Simulation summary

1. Cu3P (space group P63/mmc): GGA-PBEsol N(E) within ~0.2 eV of E_F 0.079 states/eV per atom, elastic constant C11 169.1 GPa, elastic constant C12 183.9 GPa, elastic constant C13 83.51 GPa, elastic constant C33 285.3 GPa, elastic constant C44 28.00 GPa